{"formula": "IrAsTe", "sg": "Pmn21", "xc": "PBEsol", "average volume per atom [Å^3/atom]": 20.3}
{"formula": "CsRhS2", "sg": "Immm", "xc": "PBEsol", "average volume per atom [Å^3/atom]": 27.6}
{"formula": "BaPtTe", "sg": "P63/mmc", "xc": "r2SCAN", "ΔHf [eV per atom]": -1.30}
{"formula": "Hg2Zn3S4Se", "sg": "R3m", "xc": "r2SCAN+D4", "calculated Eg^dir [eV]": 0.158}